| compound | space group | system | functional | magnetization M [μB per atom] | measured |
|---|---|---|---|---|---|
| rhombohedral NiCo$_2$HfO$_6$ | R3, no. 146 | - | TASK | 0.55 | - |
| hexagonal trimanganese silicide | P6$_3$/mmc, no. 194 | 120° spin structure | r²SCAN | 0.00 | - |
| hexagonal VPt$_3$ | P6$_3$/mmc, no. 194 | FM spin arrangement | DFT-LDA | 0.08 | VPt3 (Cu3Au type, Pm-3m): saturation moment per atom = 0.0253 μB (atomically ordered) |
| NiAlCl6 | C2/m | +1.5% biaxial strain in the (100) plane | PBEsol+SOC | 0.12 | - |